Formula & Space group & Case & Method & Remark & Result \\
\hline
Mo-site Ir in free-standing 2H-MoSe2 single layer & - & - & HSE06 & such values missed their lab check & (2+/+) thermodynamic transition level above the valence band edge -0.19 eV; (2+/+) thermodynamic transition level below the conduction band edge 2.17 eV; position of the +2/+1 defect transition level relative to E_vac -5.91 eV; (+/0) thermodynamic transition level above the valence band edge 0.78 eV; (+/0) thermodynamic transition level below the conduction band edge 1.19 eV; position of the +1/0 defect transition level relative to E_vac -4.94 eV \\
tetragonal lead titanate & P4mm & P interstitial defect & HSE06 & a lower state may be missing; an unsure finite-size correction; the host's gap is unsure; this method missed its lab check & (5+/3+) thermodynamic transition level above the valence band edge 1.35 eV; (5+/3+) thermodynamic transition level below the conduction band edge 1.80 eV \\
4H-silicon carbide & - & F interstitial defect adjacent to Cl incorporated on the C sublattice, minimum-energy configuration at every charge state & r2SCAN & its two charges lie on unlike sites or axes; not checked against measurements & (2+/+) thermodynamic transition level above the valence band edge 1.74 eV; pressure coefficient of the (+2/+1) charge transition level with respect to the valence band edge 9 meV/GPa; rate of change with pressure of E_C − E_T for the (+2/+1) level -7 meV/GPa \\
2H-tungsten diselenide & - & Sc incorporated on the W sublattice & HSE06 & less sure for a partly filled d or f shell; not checked against measurements & (0/-) thermodynamic transition level above the valence band edge 0.41 eV; (0/-) thermodynamic transition level below the conduction band edge 1.10 eV; (-/2-) thermodynamic transition level above the valence band edge 0.87 eV; (-/2-) thermodynamic transition level below the conduction band edge 0.65 eV \\
ordered Hf0.5Zr0.5O2 & P-1 & Ge incorporated on the Hf sublattice, ordered phase of the alloy & r2SCAN with HSE06 band edges & the host's gap may be too narrow; the carriers probably lie mostly on the host's atoms & (0/2-) thermodynamic transition level above the valence band edge 3.73 eV; (0/2-) thermodynamic transition level below the conduction band edge 1.65 eV \\
monoclinic hafnium oxide & P2_1/c & N incorporated on the O sublattice adjacent to Al incorporated on the Hf sublattice, minimum-energy configuration at every charge state & HSE06 & the pair may not be bound; its two charges lie on unlike sites or axes; not checked against measurements & (2+/2-) thermodynamic transition level above the valence band edge 2.42 eV; pressure coefficient of the (+2/-2) charge transition level with respect to the valence band edge 0 meV/GPa; rate of change with pressure of E_C − E_T for the (+2/-2) level 0 meV/GPa \\
IGZO (InGaZnO4) & P2/m & O monovacancy, cations ordered, O site, first shell of 3 In + 1 Zn with mean distance 2.12 Å, m_tot = 0 μB at q = +2 and 1 μB at q = +1, metastable (not lowest-energy) state at q = +2 & r2SCAN & one charge is never the lowest (negative U); this method missed its lab check & (2+/+) thermodynamic transition level above the valence band edge 1.60 eV; (2+/+) thermodynamic transition level below the conduction band edge 0.19 eV \\
α-Si3N4 & P31c & Cr on Si's site, on the 6c site with 4 N neighbours at a mean 1.74 Å & DD-RSH-CAM & a lower state may be missing; less sure for a partly filled d or f shell; this method missed its lab check & (-/2-) thermodynamic transition level above the valence band edge 5.02 eV; (-/2-) thermodynamic transition level below the conduction band edge 2.24 eV \\